{"compound": "tetragonal Ba3In2O6", "space_group": "I4/mmm, #139", "method": "DFT-r2SCAN", "electron band mass [m_0]": 0.39}
{"compound": "orthorhombic BaZnOS", "space_group": "Pca21, #29", "method": "DFT-r2SCAN", "electron band mass [m_0]": 0.31}
{"compound": "GeVO4", "space_group": "I-4", "method": "r2SCAN+U", "electron band mass [m_0]": 10.00}
{"compound": "monoclinic Pr3Si2S8Cl", "space_group": "C2/c, #15", "method": "DFT-r2SCAN", "electron band mass [m_0]": 1.80}
{"compound": "orthorhombic RbLuBeSe3", "space_group": "Cmcm, #63", "method": "r2SCAN+rVV10", "electron band mass [m_0]": 0.53}
{"compound": "monoclinic SrAg2TiF8", "space_group": "P2/m, #10", "method": "DFT-r2SCAN", "electron band mass [m_0]": 6.80}
{"compound": "monoclinic Ac2O2(O2)", "space_group": "C2/m, #12", "method": "DFT-r2SCAN", "electron band mass [m_0]": 0.82}
{"compound": "orthorhombic Al3Te3I", "space_group": "Pnma, #62", "method": "r2SCAN+rVV10", "electron band mass [m_0]": 0.39}